DFT results

Compound	Space group	Functional	Effective density of valence states at 300 K [per cm³]	Distance to the next valence band of its spin [eV]	Distance to the valence top of the other spin [eV]
NaLiUBr6	P-31c	r2SCAN+U	9.4e+20	0.00	0.75
rhombohedral CsCeIn₂I₆	R3	r2SCAN+U	1.3e+19	0.55	0.01